Simulation summary

Within harmonic transition-state theory on rev-vdW-DF2, dissociation of adsorbed HCO into adsorbed CH and an adsorbed O atom on Al-terminated γ-TiAl(110) (remark: this method missed its lab check on barriers) is found to have a 200 °C forward rate constant, log10(k/s⁻¹) of 10.8, a 300 °C forward rate constant, log10(k/s⁻¹) of 11.2, a 400 °C forward rate constant, log10(k/s⁻¹) of 11.5 and a lg(k_rev/s⁻¹) at 300 °C, site-normalised, unit coverages of -8.2. c-[CCCH2CHCHCCHCH]* + O* → c-[CCCHCHCCHCHCH]* + OH* on Rh(111) was studied in harmonic transition-state theory on rev-vdW-DF2 (remark: this method missed its lab check on barriers), where its log10 k_fwd (s⁻¹ per site, unit coverages) at 200 °C equals 1.5, its log10 k_fwd (s⁻¹ per site, unit coverages) at 300 °C equals 3.6, its log10 k_fwd (s⁻¹ per site, unit coverages) at 400 °C equals 5.1 and its lg(k_rev/s⁻¹) at 300 °C, site-normalised, unit coverages equals 2.6. the reaction CH2CCCHCHC* + O* → CHCCCHCHC* + OH* on the Ir(211) surface was studied in harmonic transition-state theory on rev-vdW-DF2 (remark: this method missed its lab check on barriers), where its log10 k_fwd (s⁻¹ per site, unit coverages) at 200 °C equals -5.7, its log10 k_fwd (s⁻¹ per site, unit coverages) at 300 °C equals -2.4, its log10 k_fwd (s⁻¹ per site, unit coverages) at 400 °C equals 0.0 and its lg(k_rev/s⁻¹) at 300 °C, site-normalised, unit coverages equals -3.1. the reaction CHNH* → CH* + NH* on Si-terminated TiSi(210) (axes b < c < a) was studied in harmonic transition-state theory on rev-vdW-DF2 (remark: this method missed its lab check on barriers), where its 200 °C forward rate constant, log10(k/s⁻¹) equals 4.9, its 300 °C forward rate constant, log10(k/s⁻¹) equals 6.4, its 400 °C forward rate constant, log10(k/s⁻¹) equals 7.4 and its lg(k_rev/s⁻¹) at 300 °C, site-normalised, unit coverages equals -2.2. the reaction ScCl3* + AlH2* → AlH2Cl* + ScCl2* on the Al/Sc-terminated Al3Sc(111) surface was studied in harmonic transition-state theory on RPBE//rev-vdW-DF2 (remark: the saddle is only one stage's, and another may be higher; DFT didn't follow the whole path), where its log10 k_fwd (s⁻¹ per site, unit coverages) at 200 °C equals 4.6, its log10 k_fwd (s⁻¹ per site, unit coverages) at 300 °C equals 6.2, its log10 k_fwd (s⁻¹ per site, unit coverages) at 400 °C equals 7.2 and its lg(k_rev/s⁻¹) at 300 °C, site-normalised, unit coverages equals 13.1. SiI2CH2CHCH2(ads) → SiICH2CHCH2(ads) + I(ads) on Si-terminated NiSi2(111) was studied in harmonic transition-state theory on optB88-vdW//rev-vdW-DF2 (remark: the same calculation in rev-vdW-DF2 missed its lab check on barriers), where its 200 °C forward rate constant, log10(k/s⁻¹) equals 7.3, its 300 °C forward rate constant, log10(k/s⁻¹) equals 8.2, its 400 °C forward rate constant, log10(k/s⁻¹) equals 8.9 and its lg(k_rev/s⁻¹) at 300 °C, site-normalised, unit coverages equals 5.6. CH3C(O)CHCCH* → CH3CCHCCH* + O* on Al/Ir-terminated IrAl(110) was studied in harmonic transition-state theory on r2SCAN+rVV10//rev-vdW-DF2 (remark: the same calculation in rev-vdW-DF2 missed its lab check on barriers), where its 200 °C forward rate constant, log10(k/s⁻¹) equals 1.3, its 300 °C forward rate constant, log10(k/s⁻¹) equals 3.2, its 400 °C forward rate constant, log10(k/s⁻¹) equals 4.6 and its lg(k_rev/s⁻¹) at 300 °C, site-normalised, unit coverages equals 2.9. Within harmonic transition-state theory on rev-vdW-DF2, the reaction CHCHCHCCHCH* → CHCHCHC* + C2H2* on Ru(10-11) (remark: this method missed its lab check on barriers) is found to have a 200 °C forward rate constant, log10(k/s⁻¹) of 4.8, a 300 °C forward rate constant, log10(k/s⁻¹) of 6.2, a 400 °C forward rate constant, log10(k/s⁻¹) of 7.3 and a lg(k_rev/s⁻¹) at 300 °C, site-normalised, unit coverages of 0.1. Within harmonic transition-state theory on optB88-vdW//rev-vdW-DF2, MoOF3* → MoF3* + O* on Mo(321) (remark: the same calculation in rev-vdW-DF2 missed its lab check on barriers) is found to have a 200 °C forward rate constant, log10(k/s⁻¹) of 6.7, a 300 °C forward rate constant, log10(k/s⁻¹) of 7.8, a 400 °C forward rate constant, log10(k/s⁻¹) of 8.6 and a lg(k_rev/s⁻¹) at 300 °C, site-normalised, unit coverages of 5.3. Within harmonic transition-state theory on RPBE//rev-vdW-DF2, Al–ligand bond cleavage in adsorbed Al(CH3CH(CH2)CH3)3F yielding surface-bound Al(CH3CH(CH2)CH3)2F and CH3CH(CH2)CH3 fragments on Al-terminated Al3Ti(110) (remark: an earlier saddle may be higher; only an estimate, as no saddle converged) is found to have a 200 °C forward rate constant, log10(k/s⁻¹) of 9.4, a 300 °C forward rate constant, log10(k/s⁻¹) of 10.1, a 400 °C forward rate constant, log10(k/s⁻¹) of 10.6 and a lg(k_rev/s⁻¹) at 300 °C, site-normalised, unit coverages of 8.0. CH3C(CH3)NCH(ads) → CH3C(CH2)NCH(ads) + H(ads) on Si-terminated CoSi2(111) was studied in harmonic transition-state theory on RPBE//rev-vdW-DF2, where its 200 °C forward rate constant, log10(k/s⁻¹) equals 1.4, its 300 °C forward rate constant, log10(k/s⁻¹) equals 3.3, its 400 °C forward rate constant, log10(k/s⁻¹) equals 4.7 and its lg(k_rev/s⁻¹) at 300 °C, site-normalised, unit coverages equals 6.8. Within harmonic transition-state theory on rev-vdW-DF2, the decomposition of adsorbed Ta(CH3)3Cl to adsorbed Ta(CH3)3 and adsorbed Cl on the nitrogen-terminated (10-11) face of ε-TaN (remark: this method missed its lab check on barriers) is found to have a 200 °C forward rate constant, log10(k/s⁻¹) of 11.3, a 300 °C forward rate constant, log10(k/s⁻¹) of 11.5, a 400 °C forward rate constant, log10(k/s⁻¹) of 11.6 and a lg(k_rev/s⁻¹) at 300 °C, site-normalised, unit coverages of 6.0.